When Mg3Pd (P63cm) is calculated with r2SCAN+D3(BJ)-ATM, the density of electronic states g(E) within roughly 0.4 eV on either side of the Fermi level is 0.408 states/eV per atom.
When ScMoB2(010) surface (Amm2) (4.9 Å film) is calculated with r2SCAN, the surface energy σ is 3.25 J m⁻².
When a neutral Cu-on-Ni antisite (5-fold site) in Ca2Ni3CuGa4 (P-4m2) (30-atom cell, from the pure elements) is calculated with r2SCAN+rVV10, the formation energy is 0.31 eV.
When LaRh2P2(100) surface (P4/nmm) (10.4 Å film) is calculated with HSE06 (remark: doubtful: it includes the strain energy of another functional's geometry), the surface energy σ is 1.07 J m⁻².
We ran r2SCAN on a Bi-for-Sn substitution (BiSn) (next to 2 S and 4 Se) in Pb4Sn2S3Se3 (P1) (1 in 4) (remark: doubtful: it includes the strain energy of another functional's geometry) and found that its substitution energy is 0.65 eV.
We ran PBEsol on IrPt2(10-10) surface (P-3m1) (21.5 Å film) and found that its surface energy σ is 2.29 J m⁻².
When Ga3N2P (P3m1) is calculated with LDA (remark: doubtful: it includes the strain energy of another functional's geometry), the enthalpy of formation is -0.44 eV atom⁻¹.
When a neutral Sr vacancy in Sr2Ag5Ga3 (P-4m2) (30-atom cell, from the pure elements) is calculated with BEEF-vdW (remark: doubtful: it includes the strain energy of another functional's geometry), the formation energy is 2.60 eV.
When InMnVF6(11-20) surface (P312) (11.0 Å film) is calculated with HISS, the CBM depth below vacuum is 2.98 eV.
We ran r2SCAN on LaRu2GeSi (I4mm) and found that its cell parameter a is 4.264 Å and its c-axis lattice parameter is 10.08 Å.
When a slab model of the (101) surface of TaAl6 (about 8 Å thick ({771} on the underlying cubic axes), with Ga for the outermost Al) is calculated with HSEsol, the vacuum work function is 4.12 eV.
When HgAlGaSe2Te2 (C2) is calculated with optB86b-vdW, the calculated band gap is 0.99 eV.
We ran PBEsol on Pb2FeBiO6(010) surface (C2/m) (8.5 Å film) (remark: not the ground state) and found that its vacuum work function is 5.31 eV.
We ran r2SCAN+D3(BJ)-ATM+SOC on KICl2(001) surface (C2/c) (8.7 Å film) and found that its CBM depth below vacuum is 3.95 eV.
When V4Cr (R-3m) is calculated with vdW-DF2, the density of electronic states g(E) within roughly 0.4 eV on either side of the Fermi level is 1.354 states/eV per atom.
When Ir2InO6(11-20) surface (P-31m) (5.1 Å film) is calculated with PBEsol, the density of electronic states g(E) within roughly 0.2 eV on either side of the Fermi level is 0.681 states/eV per atom, the spin polarisation of the electronic states near the Fermi level is -3.13 % and the largest atomic spin magnetic moment is 0.209 μB.
We ran PBEsol on MoRhP (Pnma) and found that its density of electronic states g(E) within roughly 0.4 eV on either side of the Fermi level is 0.488 states/eV per atom.
We ran BLYP on a neutral Hg monovacancy (VHg) in NaBaHgSb (F-43m) (32-atom cell, from the pure elements) and found that its formation energy is 0.70 eV.
We ran HSE06 on CsRbSr2Cl6 (Cmmm) and found that its ρ is 2.851 g/cm3, its avg. NN distance rNN is 2.999 Å, its cell parameter a is 11.08 Å, its unit-cell parameter b is 11.09 Å, its c-axis lattice parameter is 5.747 Å and its average nearest-neighbor distance around Cs (CN = 8) is 3.721 Å.
We ran PBEsol on a neutral S monovacancy (VS) (site 1 of 2) in SrCu2GeS4 (P3221) (24-atom cell, from the pure elements) and found that its formation energy is 2.01 eV.
When RuIr (Pmma) is calculated with HSE06, the density of electronic states g(E) within roughly 0.2 eV on either side of the Fermi level is 0.720 states/eV per atom and the average Fermi velocity is 6.150 10⁵ m/s.
We ran r2SCAN+rVV10 on the (001) surface of Co2Ge (P4/nmm) (5.8 Å film) and found that its vacuum work function is 4.68 eV.
We ran WC on Co3Pd3HfGe4 (Pm) (remark: doubtful: it includes the strain energy of another functional's geometry) and found that its mixing energy relative to Co6HfGe4 and Pd6HfGe4 in the P-6m2 structure is 50.03 meV atom⁻¹.
When a Pd-for-Ca substitution (PdCa) in K2NiF4-type Ca2SiO4 (25% Pd) is calculated with r2SCAN (remark: doubtful), the calculated largest eigenvalue gap in the neighborhood of the Fermi level is 2.312 eV.